Calculated properties

Q: What does r2SCAN give for V_O with added S near the a-Al2O3/a-InGaZnO4 interface (2.0 Å into the amorphous Al2O3 from interface 1) (remark: one site in one model; a lower structure may be missing; not checked against measurements)?
A: The passivation reaction energy (negative if exothermic) exchanging atoms with orthorhombic S8 (Fermi level at mid-gap of amorphous InGaZnO4) is 0.24 eV and the energy of the passivation reaction with H2S that releases H2 (negative = exothermic), EF at midgap of amorphous InGaZnO4 is 0.52 eV.

Q: What does HISS give for oxygen-vacancy–sulfur complex near the amorphous SiO2/amorphous InGaZnO4 interface (model no. 2) (6.6 Å into the amorphous InGaZnO4 from interface 1) (remark: one site in one model; a nearby site is lower; a lower state of another sort isn't counted; a lower structure may be missing; not checked against measurements)?
A: The passivation reaction energy (negative if exothermic) exchanging atoms with orthorhombic S8 (Fermi level at mid-gap of amorphous InGaZnO4) is -1.15 eV and the energy of the passivation reaction with H2S that releases H2 (negative = exothermic), EF at midgap of amorphous InGaZnO4 is -0.65 eV.